First-principles data

compound & symmetry & system & method & remark & result \\
\hline
tetragonal Sr$_8$Ag & I4/mmm, tetragonal & (101) facet, 8.4 Å thin film & r2SCAN & - & average nearest-neighbor distance 3.349 Å; geometric slab thickness excluding atomic radii 7.218 Å; shortest interatomic contact 3.053 Å \\
Cs2RuF2I3Br & Fmm2 & - & r2SCAN & doubtful: the cell and its end members may not have kept one structure & energy relative to the composition-weighted average of Cs$_2$RuF$_2$Br$_4$ and Cs$_2$RuF$_2$I$_4$ in their I4/mmm forms 4.859 meV per atom \\
CsMg2Cd2As3 & Pmmm & neutral As vacancy (4-fold site), 32-atom cell, from the pure elements & vdW-DF3-opt1 & doubtful: it includes the strain energy of another functional's geometry & energy of formation 2.03 eV \\
CuHg2AlSe4 & Pmn21 & - & PET-OMat-S (machine-learned potential) & - & elastic Debye temperature θ$_D$ 191.5 K \\